Calculated properties

Within DFT (r2SCAN), cubic intermetallic Y12Ni6Ag (Im-3, No. 204) is found to have a Ni–Ni nearest-neighbor distance of 2.37 angstrom, a closest Y–Ni contact distance of 2.65 angstrom and a closest Y–Ag contact distance of 3.46 angstrom.

Within DFT (r2SCAN), monoclinic nickel platinum telluride (NiPt2Te4) (C2/m, No. 12) is found to have a density of states at the Fermi energy including spin-orbit interaction of 0.49 per eV per atom.

Within r2SCAN+rVV10, C10H4O2S2 (P21/c) is found to have a modulus of rigidity (G) of 6.7 GPa, an elastic modulus of 17.6 GPa, a Poisson ratio of 0.31, a mass per unit volume of 1.78 g/cc, a bulk modulus (K) of 15.0 GPa and a universal elastic anisotropy index of 4.1.

monoclinic Ca2ZnSbAs (P21/m, No. 11) was studied in r2SCAN+rVV10, where its distance to the convex hull equals 68 meV per atom, its cohesive energy E_c equals 3.39 eV per atom, its mass per unit volume equals 4.17 g/cc and its E_form (SOC) equals -0.992 eV per atom.

Within DFT (r2SCAN), hexagonal intermetallic Y9Mg4Ru (P63/mmc, No. 194) is found to have a formation energy per atom of -0.17 eV per atom.

Within r2SCAN+rVV10, cubic intermetallic Pr3Au3Bi4 (I-43d, No. 220) is found to have a modulus of rigidity (G) of 39.5 GPa, an elastic modulus of 101 GPa, a Poisson ratio of 0.28, a mass per unit volume of 11.4 g/cc, a bulk modulus (K) of 77.3 GPa and a universal elastic anisotropy index of 0.03.

Within DFT (r2SCAN), orthorhombic intermetallic Mg6GaBi (Amm2, No. 38) is found to have an optical reflectivity R at 450 nm of 80 %, an optical reflectivity R at 550 nm of 78 %, an optical reflectivity R at 633 nm of 77 % and an optical reflectivity R at 650 nm of 77 %.

Nd2O2Te (I4/mmm) was studied in GW (G₀W₀@r2SCAN) (remark: 4f levels left out), where its calculated band gap equals 2.97 eV.